## trigonal YCu3P2(11-20) in No. 164, film thickness 7.9 Å
r²SCAN+rVV10 results
density of states within about 0.2 eV of the Fermi level: 0.102 states/eV per atom

## BiSeO in I4/mmm, P substituting for O, 1 in 10
r²SCAN results
lattice constant a: 4.087 Å
lattice constant c: 15.62 Å
mean distance from the doped site to its 4 nearest neighbours: 2.679 Å
change in volume per atom: 5.239 %

## rhombohedral ordered MoSe1.5Te0.5 in No. 160, Va_Se⁰ defect (site 3 of 3), 24-atom cell, chemical potentials of the pure elements
rev-vdW-DF2 results
defect formation energy: 3.3 eV

## C40 CrSi2 in P6222, Ta substituting for Cr, 1 in 9
r²SCAN results
substitution energy: 0.3 eV

## orthorhombic AgMnTiS4 in No. 74, Pb_Ag defect, 1-in-4 replacement
HSE06 results
net spin moment of the cell: 0.259 μB
largest spin moment on one atom: 4.108 μB

## orthorhombic Sr5Ag2In in No. 69, Ba_Sr defect (9-fold site), 1-in-20 replacement
PET-OMAD-S (machine-learned potential) results
substitution energy: 0.1 eV

## Mo3Al8 in C2/m
rSCAN results
density of states within about 0.4 eV of the Fermi level: 0.165 states/eV per atom

## monoclinic K4ZnCdPbSn in No. 8
PBEsol+D3 results
remark: doubtful: it includes the strain energy of another functional's geometry
energy of mixing from K4Zn2PbSn and K4Cd2PbSn in the Amm2 structure: 1.293 meV/atom

## orthorhombic ordered Ge0.5Si0.5O2 in No. 47, F_O defect (next to 3 Ge), 1-in-32 replacement
r²SCAN results
lattice constant a: 2.788 Å
lattice constant b: 6.096 Å
lattice constant c: 6.161 Å
mean distance from the doped site to its 3 nearest neighbours: 1.985 Å
change in volume per atom: 2.044 %

## trigonal Pd2Si in No. 157, Ga_Pd defect (11-fold site), 1-in-18 replacement
HSE06 results
density of states within about 0.4 eV of the Fermi level: 0.149 states/eV per atom

## tetragonal Ca3SnSe4 in No. 123
HSE06 results
lattice constant a: 4.216 Å
lattice constant c: 11.98 Å
density: 4.328 g/cm³
mean distance to the nearest neighbour: 2.977 Å
shortest distance between two atoms: 2.970 Å

## tetragonal ordered Mg0.5Hg0.25Zn0.25Se in No. 121, Cu_Mg defect, 1-in-8 replacement
TASK results
calculated widest gap near the Fermi level: 1.870 eV
calculated gap between filled and empty levels: 0.000 eV

## CoPt2Ni in I4/mmm
r²SCAN results
calculated band gap: 0.0 eV

## Ca3Pd7Ag2 in C2/m
r²SCAN results
lattice constant a: 9.383 Å
lattice constant b: 5.417 Å
lattice constant c: 9.419 Å

## tetragonal Pt5AlSn in No. 123, Pt_i⁰ defect, 28-atom simulation cell
r²SCAN results
density of states within about 0.4 eV of the Fermi level: 0.418 states/eV per atom

## trigonal LaZrNi2Ge2 in No. 164
OFR2 results
density of states within about 0.2 eV of the Fermi level: 0.568 states/eV per atom